First-principles data

Na2HPO4 (disodium hydrogen phosphate) (P2_1/c) was studied in r2SCAN, where its n(H 1s) per atom summed over filled states equals 0.4, its centroid of the occupied H 1s PDOS (E_VBM = 0) equals -7.35 eV, its n(P 3p) per atom summed over filled states equals 1.1, its centroid of the occupied P 3p PDOS (E_VBM = 0) equals -4.53 eV, its n(O 2p) per atom summed over filled states equals 5.1 and its centroid of the occupied O 2p PDOS (E_VBM = 0) equals -2.39 eV.
Ta2Zn3Al3 (Pmmm) was studied in r2SCAN, where its n(Ta 5d) per atom summed over filled states equals 4.8, its occupied Ta 5d band center relative to the Fermi level equals -2.81 eV, its n(Zn 3d) per atom summed over filled states equals 9.9, its occupied Zn 3d band center relative to the Fermi level equals -8.11 eV, its n(Al 3p) per atom summed over filled states equals 2.5 and its occupied Al 3p band center relative to the Fermi level equals -4.50 eV.